According to rev-vdW-DF2, SiH3Cl/Mo3Si(110) (Si termination, PF3 precoverage 3.7 nm⁻²) (1.35 nm² cell) (remark: the layer rearranges into a higher form than its reference, and a lower one may exist) has a smallest bond length between Si of the adsorbate and Mo of the surface of 2.59 Å, a shortest bond between an Si atom of the adsorbate and an Si atom of the surface of 2.71 Å, a smallest bond length between H of the adsorbate and Mo of the surface of 1.81 Å, a longest Si-H bond length in the adsorbate of 1.71 Å and a Si–Cl bond length in the adsorbate of 2.10 Å.